Calculated properties

Ge1 K2 Mg1 Se4(100) surface in I-42m, 11.9 Å slab
functional: r2SCAN meta-GGA
calculated E$_{g}$ (direct): 2.485 eV

Fe3 In1 Sn2 in Cmmm
functional: HSE06 hybrid DFT
remark: not the ground state
net magnetization: 1.34 μB/atom